DFT results

crystal & symmetry & method & result \\
\hline
tetragonal CsRbTe & P4$_2$/mmc, no. 131 & PET-OMAD-S (machine-learned potential) & modulus of rigidity (Hill average) 4.46 GPa; modulus of elasticity (Hill average) 11.86 GPa; energy relative to the P4/nmm phase 6.84 meV atom⁻¹; polycrystalline Poisson's ratio ν (Hill average) 0.329; longitudinal sound speed in the polycrystalline material 2.209 km/s; polycrystalline transverse sound velocity 1.117 km/s \\
SrCaTe2 & R3m & DFT (PBEsol) & energy relative to the P4/mmm phase 50.17 meV atom⁻¹ \\